{"compound": "the product complex of the gas-phase abstraction Ti(CH3CH(CH3)O)4 + OH → Ti(CH3CH(CH3)O)3(CH3C(CH3)O) + H2O", "system": "doublet", "method": "ωB97X-D3(BJ)", "ΔS(298 K, 1 bar) relative to separated reactants [J/(mol K)]": -127.3, "length of the additional Ti-O bond between the two reactants [Å]": 2.44, "Mayer bond index of the additional Ti–O bond joining the two reactants": 0.32, "Hirshfeld charge of the first reactant fragment [e]": 0.06, "α minus β electron population on the first reactant's atoms": 0.98}
{"compound": "reactant complex of the gas-phase ligand exchange MoOCl3 + Al(N(CH3)2)3 → MoO(N(CH3)2)Cl2 + Al(N(CH3)2)2Cl", "system": "doublet state", "method": "ωB97X-D3(BJ)", "ΔS(298 K, 1 bar) relative to separated reactants [J/(mol K)]": -229.6, "length of the additional Mo-N bond between the two reactants [Å]": 2.32, "Mayer bond index of the additional Mo–N bond joining the two reactants": 0.48, "length of the additional O-Al bond between the two reactants [Å]": 1.89, "Mayer bond index of the additional O–Al bond joining the two reactants": 0.65, "Hirshfeld charge of the first reactant fragment [e]": -0.21}
{"compound": "reactant complex of the gas-phase oxidative addition Ir(C2H4)(acac) + CH3OH → IrH(C2H4)(CH3O)(acac)", "system": "singlet; acac: acetylacetonate", "method": "ωB97X-D3(BJ)", "ΔS(298 K, 1 bar) relative to separated reactants [J/(mol K)]": -167.5, "Hirshfeld charge of the first reactant fragment [e]": -0.24}
{"compound": "the reactant complex of the gas-phase ligand exchange HfHF3 + BH3 → HfH2F2 + BH2F", "system": "singlet", "method": "ωB97X-D3(BJ)", "ΔS(298 K, 1 bar) relative to separated reactants [J/(mol K)]": -147.5, "length of the additional Hf-B bond between the two reactants [Å]": 2.30, "Mayer bond index of the additional Hf–B bond joining the two reactants": 0.55, "length of the additional Hf-H bond between the two reactants [Å]": 2.15, "Mayer bond index of the additional Hf–H bond joining the two reactants": 0.27, "length of the additional H-B bond between the two reactants [Å]": 1.25}
{"compound": "intermediate of the gas-phase protolysis Pt(CH3)3Cp + HI → Pt(CH3)2CpI + CH4", "system": "2S + 1 = 1, sole reacting bonds: old Pt-C, new H-C", "method": "ωB97X-D3(BJ)", "ΔS(298 K, 1 bar) relative to separated reactants [J/(mol K)]": -143.5, "length of the additional Pt-H bond between the two reactants [Å]": 1.89, "Mayer bond index of the additional Pt–H bond joining the two reactants": 0.20, "Hirshfeld charge of the first reactant fragment [e]": 0.65}
{"compound": "gas-phase reactant complex of MoO₂I₂ + CH₃CH(CH₃)OH -> MoO₂(CH₃CH(CH₃)O)I + HI (protolysis)", "system": "multiplicity: singlet", "method": "ωB97X-D3(BJ)", "ΔS(298 K, 1 bar) relative to separated reactants [J/(mol K)]": -172.1, "Hirshfeld charge of the first reactant fragment [e]": -0.15}
{"compound": "product complex of the gas-phase protolysis Rh(C2H4)2(acac) + HI → Rh(C2H4)2I + Hacac", "system": "singlet; Hacac: acetylacetone (enol), acac: acetylacetonate", "method": "ωB97X-D3(BJ)", "ΔS(298 K, 1 bar) relative to separated reactants [J/(mol K)]": -130.5, "Hirshfeld charge of the first reactant fragment [e]": 0.21}
{"compound": "pre-reaction complex of the gas-phase protolysis HfF₄ + (CH₃)₃CNH₂ → Hf((CH₃)₃CNH)F₃ + HF", "system": "multiplicity: singlet", "method": "ωB97X-D3(BJ)", "ΔS(298 K, 1 bar) relative to separated reactants [J/(mol K)]": -155.4, "Hirshfeld charge of the first reactant fragment [e]": -0.28}